First-principles data

- ordered SnGe0.5Si3.5C [Cm]: DFT-LDA (remark: doubtful: it includes the strain energy of another functional's geometry) excess enthalpy over a mechanical mixture of Cm Sn2Ge3Si7 and Cm Sn2C3Si7 136.1 meV atom⁻¹